SnSi2Ge3 [C222_1] by DFT (PBEsol) => conduction-band effective mass 0.27 m0